otherwise adsorbate-free GaP(110), reaction AsH2* + H* → AsH* + H2(g) (elimination from an adsorbed fragment; the group's H leaves with the other site's H) at two bonded surface atoms (Ga-AsH2 and P-H), 1.25 nm² supercell / r2SCAN+rVV10 (remark: not checked against measurements; a lower path may exist) / energy barrier: 1.86 eV / reverse activation barrier Ea,r with respect to the adsorbed products: 1.14 eV
atomic N adlayer on Si/Ti-terminated Ti5Si3(0001), surface cell area 1.44 nm² / r2SCAN+rVV10//rev-vdW-DF2 (remark: not checked against measurements; the surface itself rearranges; run without spin, with rev-vdW-DF2's change with spin added; may be far too high, as forms that rebuild the surface were set aside) / adlayer formation energy per adsorbate at 16.7/nm², with gas-phase N2 as the reference state: -1.69 eV
amorphous indium gallium zinc oxide with an atomic ratio of In:Ga:Zn = 2:3:1, O atom (neighbours Ga at 1.89 Å (which has 3 O), Zn at 1.99 Å (4 O), Zn at 2.01 Å (4 O), Zn at 2.20 Å (5 O); 3.11 Å from the defect) at an O vacancy (charge +1; the missing O was bonded to 1 In and 2 Ga; nearest metals In at 1.4 Å, Ga at 2.0 Å, Ga at 2.4 Å, In at 3.3 Å and Zn at 3.5 Å) / HSE06 on r2SCAN geometries (remark: a learned potential made the glass; this form is never the stable one in HSE06) / s-like net spin within the atom's PAW radius: 0.005 electrons / spin-up minus spin-down p occupancy of the atom's PAW sphere: 0.051 electrons
rock salt lead sulfide, Au_i, under the most favourable growth conditions for the dopant, Δμ_Au = 0 eV relative to the elemental phase / r2SCAN+rVV10 with HSE06 band edges + a hydrogenic model with r2SCAN's band mass (remark: a lower state may be missing; not checked against measurements) / formation energy E_f of the defect with charge 0 for a Fermi level at the top of the valence band: 1.96 eV
H2O(ads) on Ir(211) precovered with cyclopentadienyl (Cp) groups at 1.6 per nm², surface cell area 1.82 nm² / RPBE//rev-vdW-DF2 (remark: the same calculation in rev-vdW-DF2 missed its lab check on clean surfaces; the clean surface's cell may differ in width) / adsorption energy difference from the bare surface (positive if weaker): 0.12 eV
hydroxyl-terminated α-Al2O3(0001) at a bridging OH coverage of 15.3 nm⁻², C atom (in a molecule with no bond to the surface; bonded to 3 H and Si; one of 2 alike) of intact adsorbed SiMe2(NMe2)2, adsorbed at a surface density of 0.73 × 10¹⁴ per cm² / r2SCAN+rVV10 / C–H bond length: 1.09 Å / C–Si bond length: 1.86 Å / vertical position with respect to the top non-H surface atom prior to adsorption: 3.3 Å
reaction Ru(acac)3* → Ru(CH3C(O)CHC(CH2)O)(acac)2* + H* on Ru(0001) precovered with 13.2 Al per nm², 1.59 nm² cell, acac: acetylacetonate / rev-vdW-DF2 (remark: this method missed its lab check on clean surfaces' barriers; the surface itself rearranges; the search may have missed a lower arrangement of the layer) / activation energy from the adsorbed reactant: 0.71 eV
Ba-doped polar orthorhombic Hf0.5Zr0.5O2 (Pca2₁) with Ba on 3.12% of cation sites and charge-compensating vacancies on 1.56% of O sites, film orientation (001), biaxial strain +1%, one Zr16Hf15BaO63 SQS, switching path: uniform, via tetragonal / r2SCAN+rVV10 (remark: the tetragonal structure is distorted) / average volume per cation in the transition-state structure: 34.46 Å³ / calculated band gap (at the transition state): 4.34 eV
zinc blende gallium arsenide (F-43m, cubic), N_As-O_As associate, charge 0, spin 1/2, about Cs symmetry, nucleus: As with 4 Ga at 2.45 to 2.48 Å, 5.65 Å from the atom with the most spin / DD-PBE0 on HSE06 geometries (remark: this charge is never the stable one) / eQV_zz/h at the ⁷⁵As nucleus: 17.9 MHz / spin density integrated over the atom's Voronoi cell: 0.017 electrons
gaseous In(EtCp)Me2, name: (ethylcyclopentadienyl)dimethylindium / G0W0@ωB97X-D3(BJ)//ωB97X-D3(BJ) / ionisation energy of occupied level 1, counted from the highest, degenerate levels grouped: 7.9 eV
first intermediate of Si–O bond scission in Si(OH)2F-OSiH3 (SiO2 cluster model) by aqueous OH⁻, 6 further explicit waters, etchant at 1 mol/L, associative path; at this point: adduct / ωB97M-V/SMD//B3LYP-D4 / bond order (Wiberg) of the Si–O linkage to the departing fragment: 0.65 / net atomic charge of the silicon centre from intrinsic atomic orbitals: 1.87 e / leaving-oxygen IAO charge: -1.03 e
bcc Mo(001)/O (45.3 atoms/nm²)/bcc Mo(001) interface, stacking from bottom to top, close-packed rows parallel / LDA + Landauer transport (remark: the same calculation in r2SCAN missed its lab check on sharp joins of pure metals; an idealized interface; its magnetic state is unsure; a lower structure may exist) / specific resistance: 9.10 fΩ m² / average reflection probability R: 92.1 % / Landauer conductance per unit cross-sectional area: 0.1012 ×10¹⁵ S/m²